DFT results

Compound & Symmetry & Method & Net moment [μB per atom] \\
\hline
Cs2Sr2(CO3)3 & I213 & r2SCAN & 0.00 \\